First-principles data

Within rMS-RPBEl, a neutral Ba vacancy in BaPt2Au3 [P6/mmm] (36-atom cell, from the pure elements) (remark: doubtful: it includes the strain energy of another functional's geometry) is found to have a formation enthalpy of 4.60 eV.

Within r2SCAN meta-GGA, N substituting for O (3-fold site) in NaLa2C3O9F [P-6m2] (1 in 27) is found to have a calculated energy of the lowest unoccupied state relative to the highest occupied state of 2.118 eV.

Within DFT-LDA, the (11-20) surface plane of Co2 Fe3 Ni1 [P3m1, #156] (7.3 Å film) (remark: not the ground state) is found to have a net magnetic moment μ of 1.92 μB/atom.

Within GGA-PBEsol, the (100) surface of Ni3Al2 [Fdd2] (6.3 Å film) is found to have a DOS within ~0.2 eV of EF of 0.669 states/eV per atom.